Computed values

Calculations on a surface Ru atom (bonded to H and 9 Ru, and to Si of the adsorbate; 0.1 Å above the adsorbate-free surface's top heavy atom; one of 2 alike) beside the adsorbed product of the step SiH3(NiPr2) → SiH3* + NiPr2* on pristine ruthenium (0001) substrate (coverage = 0.99/nm2) with r²SCAN+rVV10 (remark: the product may have lower forms) yield a bond length d(Ru-H) of 1.69 angstrom, a length of the shortest ruthenium–ruthenium bond of 2.61 angstrom, a longest Ru–Ru bond of 2.79 angstrom and a surface–adsorbate Ru–Si bond length of 2.40 angstrom.